Computed values

intermetallic Zr3Zn4Ga2 (C2/m, no. 12) by r2SCAN => Zr 4d orbital occupancy per atom 3.4, normalized first moment of the occupied Zr 4d projected density of states about EF -1.90 eV, Zn 3d orbital occupancy per atom 9.9, normalized first moment of the occupied Zn 3d projected density of states about EF -7.43 eV, Ga 4s orbital occupancy per atom 1.3, normalized first moment of the occupied Ga 4s projected density of states about EF -7.03 eV
BaPt2SnAs (barium platinum tin arsenide) (P2_1/m, no. 11) by r2SCAN => Ba 5p orbital occupancy per atom 6.0, normalized first moment of the occupied Ba 5p projected density of states about EF -13.41 eV, Pt 5d orbital occupancy per atom 9.1, normalized first moment of the occupied Pt 5d projected density of states about EF -3.41 eV, Sn 5s orbital occupancy per atom 1.6, normalized first moment of the occupied Sn 5s projected density of states about EF -7.63 eV
intermetallic CuAgAuGa (F-43m, no. 216) by r2SCAN => Ga 4s orbital occupancy per atom 1.4, normalized first moment of the occupied Ga 4s projected density of states about EF -7.09 eV, Ga 4p orbital occupancy per atom 2.7, normalized first moment of the occupied Ga 4p projected density of states about EF -3.94 eV
AgSbSe2 (Pnma) by r²SCAN+rVV10 => Ag 4d orbital occupancy per atom 9.8, VBM-referenced center of mass of the occupied Ag 4d partial DOS -3.32 eV, Sb 5s orbital occupancy per atom 1.9, VBM-referenced center of mass of the occupied Sb 5s partial DOS -8.50 eV, Sb 5p orbital occupancy per atom 2.5, Se 4p orbital occupancy per atom 4.6
intermetallic HfRhIrCu (Pmmm, no. 47) by r2SCAN => Hf 5d orbital occupancy per atom 3.0, normalized first moment of the occupied Hf 5d projected density of states about EF -3.17 eV, Rh 4d orbital occupancy per atom 8.4, normalized first moment of the occupied Rh 4d projected density of states about EF -2.48 eV, Ir 5d orbital occupancy per atom 8.1, normalized first moment of the occupied Ir 5d projected density of states about EF -2.65 eV
C10H16B2N2O2 (C2/c) by r²SCAN+rVV10 => O 2p orbital occupancy per atom 4.6, VBM-referenced center of mass of the occupied O 2p partial DOS -5.39 eV, N 2p orbital occupancy per atom 3.6, VBM-referenced center of mass of the occupied N 2p partial DOS -4.71 eV
Na2TlAgBr6 (sodium thallium silver bromide) (R3, no. 146) by r²SCAN+rVV10 => Tl 6s orbital occupancy per atom 1.2, VBM-referenced center of mass of the occupied Tl 6s partial DOS -5.99 eV, Tl 6p orbital occupancy per atom 1.4, Ag 4d orbital occupancy per atom 9.9, VBM-referenced center of mass of the occupied Ag 4d partial DOS -2.23 eV, Br 4p orbital occupancy per atom 5.5
Ba4Hf3TiO12 (barium hafnium titanium oxide) (Amm2, no. 38) by r2SCAN => Ba 5p orbital occupancy per atom 5.9, VBM-referenced center of mass of the occupied Ba 5p partial DOS -10.48 eV, Hf 5d orbital occupancy per atom 1.8, VBM-referenced center of mass of the occupied Hf 5d partial DOS -2.80 eV, Ti 3d orbital occupancy per atom 2.0, VBM-referenced center of mass of the occupied Ti 3d partial DOS -2.68 eV
HfZrMoAu (P4mm) by r2SCAN => Au 5d orbital occupancy per atom 9.5, normalized first moment of the occupied Au 5d projected density of states about EF -5.43 eV
Tl3InSe2 (thallium indium selenide) (C2/m, no. 12) by r²SCAN+rVV10 => Tl 6s orbital occupancy per atom 1.7, normalized first moment of the occupied Tl 6s projected density of states about EF -5.73 eV, Tl 6p orbital occupancy per atom 1.2, In 5s orbital occupancy per atom 1.5, normalized first moment of the occupied In 5s projected density of states about EF -4.35 eV, In 5p orbital occupancy per atom 1.4
Ge2I3Br (C2/m, no. 12) by r²SCAN+rVV10 => Ge 4s orbital occupancy per atom 2.0, VBM-referenced center of mass of the occupied Ge 4s partial DOS -6.54 eV, Ge 4p orbital occupancy per atom 1.8, I 5p orbital occupancy per atom 5.1, VBM-referenced center of mass of the occupied I 5p partial DOS -2.13 eV, Br 4p orbital occupancy per atom 5.3
Ca2IrSn2 (C2/m) by r2SCAN => Ir 5d orbital occupancy per atom 8.4, normalized first moment of the occupied Ir 5d projected density of states about EF -2.28 eV, Sn 5s orbital occupancy per atom 1.6, normalized first moment of the occupied Sn 5s projected density of states about EF -7.42 eV, Sn 5p orbital occupancy per atom 3.3, normalized first moment of the occupied Sn 5p projected density of states about EF -2.38 eV
Cs3Sr2CaBr9 (cesium strontium calcium bromide) (P-3m1, no. 164) by r²SCAN+rVV10 => Cs 5p orbital occupancy per atom 6.0, VBM-referenced center of mass of the occupied Cs 5p partial DOS -6.72 eV, Br 4p orbital occupancy per atom 5.8, VBM-referenced center of mass of the occupied Br 4p partial DOS -0.94 eV
Mn3CrTe4 (manganese chromium telluride) (P-3m1, no. 164) by r2SCAN => Te 5p orbital occupancy per atom 4.9, normalized first moment of the occupied Te 5p projected density of states about EF -3.48 eV
C10H8ClN3O2 (P-1, no. 2) by r²SCAN+rVV10 => C 2p orbital occupancy per atom 2.6, VBM-referenced center of mass of the occupied C 2p partial DOS -5.14 eV, H 1s orbital occupancy per atom 0.6, VBM-referenced center of mass of the occupied H 1s partial DOS -5.62 eV, O 2p orbital occupancy per atom 4.4, VBM-referenced center of mass of the occupied O 2p partial DOS -4.40 eV
intermetallic Ti6RhIr (Cmmm, no. 65) by r2SCAN => Ti 3d orbital occupancy per atom 2.9, normalized first moment of the occupied Ti 3d projected density of states about EF -1.69 eV, Rh 4d orbital occupancy per atom 8.3, normalized first moment of the occupied Rh 4d projected density of states about EF -3.31 eV, Ir 5d orbital occupancy per atom 7.9, normalized first moment of the occupied Ir 5d projected density of states about EF -3.55 eV